{"compound": "Σ5 (210)[001] symmetric tilt GB in CsCl-type NiAl with Mn on Al sites", "system": "5.45 solute atoms/nm²", "method": "DFT-r2SCAN", "shortest Mn-Ni contact [angstrom]": 2.50, "shortest Mn-Al contact [angstrom]": 2.84, "minimum Mn–Mn separation [angstrom]": 2.86, "Bader charge of the Mn solute [e]": 0.56, "extra boundary-normal displacement of the grains compared with the clean boundary (positive = expansion) [angstrom]": -0.02, "Mn solute magnetic moment [μ_B]": 3.75}